DFT results

Q: What does rev-vdW-DF2 give for TaI₅* → TaI₄* + I* over Al-terminated Al₃Ta(110) in the presence of 5.0 C₂H₅ per nm² (cell cross-section 1.4 nm^2) (remark: the layer rearranges into a higher form than its reference, and a lower one may exist)?
A: The d(Ta–I) at the transition state for the bond being cleaved is 3.50 angstrom, the modulus of the imaginary harmonic frequency of the transition structure on a rigid slab is 27 cm⁻¹, the net adsorbate charge at the transition state from Bader analysis is -0.38 e and the ZPE correction to the forward barrier is -0.01 eV.